{"compound": "Rh2Ni3", "space_group": "R-3m", "system": "(10-11) surface, 8.9 Å film", "method": "SevenNet-l3i5 (machine-learned potential)", "γ_surf [J/m²]": 2.26}
{"compound": "Ca6Pd2Ge", "space_group": "P-62m", "system": "(10-10) surface, 20.1 Å film", "method": "r²SCAN", "γ_surf [J/m²]": 0.58}
{"compound": "Ca2YGa6 (10-10) surface", "space_group": "P6/mmm", "system": "t_film = 19.0 Å", "method": "HSE06", "remark": "doubtful: it includes the strain energy of another functional's geometry", "γ_surf [J/m²]": 0.96}
{"compound": "HfTiSe4 (110) surface", "space_group": "Imma", "system": "t_film = 7.7 Å", "method": "MACE-MPA-0 (machine-learned potential)", "γ_surf [J/m²]": 0.27}
{"compound": "Cs2MnSnTe4 (001) surface", "space_group": "Fddd", "system": "t_film = 19.0 Å", "method": "r²SCAN", "remark": "doubtful: it includes the strain energy of another functional's geometry", "γ_surf [J/m²]": 0.09}
{"compound": "Pt6Zn8Al (0001) surface", "space_group": "R-3", "system": "t_film = 10.3 Å", "method": "r²SCAN", "γ_surf [J/m²]": 1.30}
{"compound": "Nb5VW4", "space_group": "P4/mmm", "system": "(101) surface, 9.4 Å film", "method": "PBEsol", "γ_surf [J/m²]": 3.43}
{"compound": "VRh3", "space_group": "Pm-3m", "system": "(311) surface, 4.5 Å film", "method": "HSE06", "remark": "doubtful: it includes the strain energy of another functional's geometry", "γ_surf [J/m²]": 2.48}